DFT results

GeH3(NCCCC), 150 °C by our DFT code (PBE-D3) -> transition-state (TS) energy for the reaction on oxide -0.02 eV, energy of reaction on the oxide -0.34 eV, base-10 logarithm of the selectivity for oxide 8.04, log₁₀ of the coated fraction of the slower-reacting surface -7.55
bis(dimethylamino)germane at 130 °C by PySCF (B3LYP, small basis) -> transition-state (TS) energy for the reaction on oxide 0.20 eV, energy of reaction on the oxide -0.50 eV, base-10 logarithm of the selectivity for oxide 8.50, log₁₀ of the coated fraction of the slower-reacting surface -8.02
GeH2(OMe)(NH2), 200 °C by B3LYP-D3(BJ) -> transition-state (TS) energy for the reaction on oxide 0.17 eV, energy of reaction on the oxide -0.49 eV
BCl3 (temp. 100°C) by our DFT code (PBE-D3) -> transition-state (TS) energy for the reaction on oxide 0.21 eV, energy of reaction on the oxide -0.57 eV, base-10 logarithm of the selectivity for oxide -4.45
(methylamino)silane at 300 °C by B3LYP-D3(BJ) -> transition-state (TS) energy for the reaction on oxide 0.35 eV, energy of reaction on the oxide -0.63 eV
SiH2Me(NMe2), 300 °C by PySCF (B3LYP, small basis) -> transition-state (TS) energy for the reaction on oxide 0.39 eV, energy of reaction on the oxide -0.61 eV, base-10 logarithm of the selectivity for oxide 7.61, base-10 logarithm of the exposure in Pa·s needed to coat the hole 5.47
Si(tBu)2(OMe)2, 200 °C by B3LYP-D3(BJ) -> transition-state (TS) energy for the reaction on oxide 0.96 eV, energy of reaction on the oxide -0.44 eV
MeB(NMe2)(OCH2CF3) at a temperature of 250 °C by B3LYP-D3(BJ) -> transition-state (TS) energy for the reaction on oxide 0.42 eV, energy of reaction on the oxide -0.23 eV
[(CH3)3C]2Si(CH3)OCH3 at a process temperature of 375 °C by B3LYP-D3(BJ) -> transition-state (TS) energy for the reaction on oxide 1.13 eV, energy of reaction on the oxide -0.45 eV
BDMADMS at a process temperature of 300 °C by our DFT code (PBE-D3) -> transition-state (TS) energy for the reaction on oxide 0.25 eV, energy of reaction on the oxide -0.68 eV, base-10 logarithm of the selectivity for oxide 6.91